Computed values

Mn2NiNbO6 (#146) by PBEsol (remark: not the ground state) => formation energy -1.8 eV per atom
Pb2BiVO6 (#123) by r2SCAN (remark: not the ground state; doubtful: it includes the strain energy of another functional's geometry) => formation energy -1.6 eV per atom
In3Ga3P4Sb2 (#8) by PBEsol => formation energy -0.2 eV per atom
SnS2O6 (Pa-3) by optB86b-vdW (remark: doubtful: it includes the strain energy of another functional's geometry) => formation energy -1.4 eV per atom
NbN (niobium nitride) (#186) by PBEsol => formation energy -0.9 eV per atom [expt.: NbN (phase not stated): formation enthalpy -56.2 kcal/mol (298 K)]
Sr2HfSnO6 (#225) by PBE => formation energy -2.8 eV per atom
HfZrSe2Te2 (#10) by MACE-MPA-0 (machine-learned potential) (remark: doubtful: it relaxed to a cell whose proportions differ from the given one's by over 8%) => formation energy -1.1 eV per atom
TiPbS2Se2 (#156) by rev-vdW-DF2 => formation energy -0.6 eV per atom
WC-type CrC (P-6m2) by MACE-MPA-0 (machine-learned potential) => formation energy 0.1 eV per atom
TiNb3Si2C6 (#156) by r2SCAN => formation energy -0.1 eV per atom
ordered Sc0.5Al0.5N (#12) by LDA (remark: doubtful: it includes the strain energy of another functional's geometry) => formation energy -1.9 eV per atom
ordered In0.5Ga0.5P (#166) by r2SCAN (remark: doubtful: it includes the strain energy of another functional's geometry) => formation energy 0.0 eV per atom
Al4TeSeS2 (#156) by PBE+D3(BJ) => formation energy -0.6 eV per atom
In4Se3S (P-3m1), P-3m1 order with 17% unlike pairs by r2SCAN (remark: doubtful: it includes the strain energy of another functional's geometry) => formation energy -0.7 eV per atom
GaScO3 (#140) by MACE-MPA-0 (machine-learned potential) => formation energy -2.1 eV per atom
ScYTa2O8 (#5) by PBE => formation energy -3.2 eV per atom
In4HfGeSi2O14 (Cm) by MACE-MPA-0 (machine-learned potential) => formation energy -2.3 eV per atom
B2NSb (#38) by LDA (remark: doubtful: it includes the strain energy of another functional's geometry) => formation energy 0.5 eV per atom
TaZrTi2Si8 (#38) by LDA (remark: doubtful: it includes the strain energy of another functional's geometry) => formation energy -0.6 eV per atom
LaSc2SbO6 (#155) by PBEsol (remark: doubtful: it includes the strain energy of another functional's geometry) => formation energy -2.9 eV per atom
PdSi (Pmmn) by LDA => formation energy -0.5 eV per atom [expt.: PdSi (Pnma): formation enthalpy -57.8 kJ/mol]
ZrMoN2 (#164) by PET-OMAD-S (machine-learned potential) => formation energy -1.0 eV per atom
NbVC2 (#166) by PBEsol => formation energy -0.5 eV per atom
Y2Te2S, sheet by PBE+rVV10L (remark: doubtful: it includes the strain energy of another functional's geometry) => formation energy -1.5 eV per atom